Calculated properties

Within r2SCAN, Sn on In's site at the In core of the 30° Shockley partial in InP (F-43m) (Burgers vector 1/6⟨112⟩, line along ⟨110⟩, glide plane (111), core structure: glide set, with its core atoms paired along the line, one defect per 16.7 Å of line) (remark: this method missed its lab check in Si; includes the potential of a charged line, which depends on the cell) is found to have a defect–dislocation binding energy for q = +1, positive for attraction of 0.74 eV.